Simulation summary

Crystal	Symmetry	System	Theory	⁴⁷Ti isotropic hyperfine coupling constant [MHz]	Anisotropic HFCC b(⁴⁷Ti) in A∥ = A_iso + 2b [MHz]	⁴⁷Ti quadrupolar coupling constant [MHz]	N↑ − N↓ in the atom's Voronoi cell [electrons]
rutile TiO2	P4_2/mnm	Ga_Ti center, charge 0, spin 1/2, about C1 symmetry, nucleus: Ti with 6 O at 1.91 to 2.02 Å, 4.57 Å from the atom with the most spin	PBEsol on HSE06 geometries	0.01	-0.11	-15.7	-0.001